Computed values

crystal & space group & system & theory & remark & result \\
\hline
Mo5W3N8 & P3m1 & - & DFT (PBEsol) & - & DOS near E_F (about ±0.4 eV) 0.374 states/eV per atom \\
Ta3Se2 & Aem2 & - & DFT (PBE) & - & DOS near E_F (about ±0.4 eV) 0.284 states/eV per atom \\
W2ReO9 & P-3m1 & ε_[11-20] = -3%, uniaxial & SCAN & - & DOS near E_F (about ±0.4 eV) 0.140 states/eV per atom; strain-induced change in total energy 9.692 meV per atom; σ_uniaxial (tensile > 0) -7.394 GPa \\
HfZr6TiN8 & P2/m & +1.5% uniaxial strain along [010] & DFT (PBE) & - & DOS near E_F (about ±0.4 eV) 0.344 states/eV per atom \\
NiCoO2 & P2/m & ε_biax = +1.6% in the (100) plane & DFT (PBE) & doubtful & DOS near E_F (about ±0.4 eV) 0.854 states/eV per atom \\
AlGaNAs & Cm & Cm configuration, 50% heteroatomic pairs & DFT (PBEsol) & - & DOS near E_F (about ±0.4 eV) 0.061 states/eV per atom; relative energy vs. Pm ordering 0.361 meV per atom \\
H3Cu2O3Cl & R-3m & +2.4% biaxial strain in the (10-10) plane, other dimensions held & DFT (PBEsol) & - & DOS near E_F (about ±0.4 eV) 0.408 states/eV per atom; strain-induced change in total energy 5.149 meV per atom; average in-plane normal stress (+ tensile, − compressive) 3.628 GPa \\
MoW2TiS8 & P3m1 & - & r2SCAN+rVV10 & - & DOS near E_F (about ±0.4 eV) 0.114 states/eV per atom \\